{"formula": "Sb2SeTe2", "sg": "C2/m, No. 12", "xc": "PBE+D3(BJ)", "unit-cell parameter a [Å]": 15.11, "lattice constant b [Å]": 4.155, "c-axis length [Å]": 9.331, "ρ [g/cm³]": 6.574, "average nearest-neighbour interatomic distance [Å]": 2.810, "cell angle beta (conventional cell) [deg]": 94.77}
{"formula": "Ti4SiPd", "sg": "P-6m2", "xc": "PET-OMat-S (machine-learned potential)", "Voigt–Reuss–Hill shear modulus [GPa]": 43.06, "E_VRH [GPa]": 116.1, "elastic stiffness coefficient c11 [GPa]": 202.3, "elastic stiffness coefficient c12 [GPa]": 130.7, "elastic stiffness coefficient c13 [GPa]": 73.40, "elastic stiffness coefficient c33 [GPa]": 196.2}
{"formula": "zinc-blende ZnSe", "sg": "F-43m", "case": "-3% biaxial strain in the (001) plane", "xc": "MACE-MPA-0 (machine-learned potential)", "lowest optical phonon frequency at Γ (imaginary shown as negative) [1/cm]": 196.7}
{"formula": "Pt4GeSi3", "sg": "Pm, No. 6", "xc": "PET-MAD-S 1.6 (machine-learned potential)", "lowest optical phonon frequency at Γ (imaginary shown as negative) [1/cm]": -26.46}
{"formula": "insoluble anhydrite (CaSO4)", "xc": "r²SCAN+rVV10", "average electron effective mass [m_e]": 0.52}
{"formula": "PtFeCo3Ni3", "sg": "P4mm, No. 99", "xc": "GGA-PBE", "volume per atom [Å³ per atom]": 11.7}
{"formula": "Ti2GeSi3", "sg": "C222, No. 21", "case": "+1.5% [001] uniaxial strain", "xc": "GGA-PBE", "volume per atom [Å³ per atom]": 14.8}
{"formula": "CSi3O8", "sg": "P3m1", "xc": "LDA", "ΔH_f [eV atom⁻¹]": -2.37}
{"formula": "ZrGe2O6", "sg": "C222, No. 21", "case": "in the TiGe2O6 lattice", "xc": "GGA-PBE", "remark": "doubtful", "average electron effective mass [m_e]": 0.76}
{"formula": "Pt2Ge3", "sg": "Pnma, No. 62", "case": "+1.6% [001] uniaxial strain", "xc": "r²SCAN", "unit-cell parameter a [Å]": 16.32, "lattice constant b [Å]": 3.436, "c-axis length [Å]": 6.305, "ρ [g/cm³]": 11.42, "average nearest-neighbour interatomic distance [Å]": 2.509, "shortest Ge–neighbor distance in the first coordination shell [Å]": 2.497}
{"formula": "alpha-quartz GeO2", "sg": "P3221", "xc": "GGA-PBEsol", "remark": "doubtful", "average nearest-neighbour interatomic distance [Å]": 1.752, "shortest O–neighbor distance in the first coordination shell [Å]": 1.752, "d_max from O to its first coordination shell [Å]": 1.758}
{"formula": "TaWCN", "sg": "P3m1, No. 156", "xc": "GGA-PBEsol", "remark": "without LO-TO splitting", "highest Γ-point phonon frequency [1/cm]": 726}